First-principles data

- Pd₂CaSrP₂ in No. 25: DFT (r2SCAN) density of states within about 0.4 eV of the Fermi energy 0.424 states/eV per atom, Voigt–Reuss–Hill shear modulus 35.15 GPa, isotropic Young's modulus in the Voigt–Reuss–Hill (VRH) scheme 92.48 GPa, polycrystalline Poisson's ratio ν (Hill average) 0.316, longitudinal wave velocity of the polycrystalline aggregate 4.958 km/s, shear sound speed (polycrystalline) 2.573 km/s
- (010)-oriented RhCs₄O₄ surface in No. 12, 13.2 Å film: AM05 magnetization M 0.33 μB per atom